Crystal & System & Method & Remark & Mean ICOHP for F-Si pairs where the added F binds to 1 Si [eV] & avg. F-Si bond order from ICOBI, added F on 1 Si \\
\hline
Si0.5Ge0.5(100)-(2×1), with one H on each dimer atom, after replacing 3.3 H per nm² by F & 1.23 nm² cell & r2SCAN+rVV10 & from a provisional projection; one random arrangement of the alloy & -8.06 & 0.66 \\